DFT results

At the r²SCAN+U and HSE06 level, HfV2O6 (Cm) shows a largest longitudinal e of 1.65 C/m², a largest longitudinal d of 9.8 pC/N, a largest shear d of 15.1 pC/N, a size of hydrostatic d of 4.7 pC/N, a largest longitudinal g of 35.3 mV m/N and a largest thickness coupling k2 of 3.8 %. According to r²SCAN+rVV10 and r²SCAN, LaSr3P3 (P213, cubic) has a largest longitudinal e of 0.33 C/m², a largest longitudinal d of 6.8 pC/N, a largest shear d of 11.8 pC/N, a size of hydrostatic d of 0.0 pC/N, a largest longitudinal g of 32.8 mV m/N and a largest thickness coupling k2 of 0.6 %.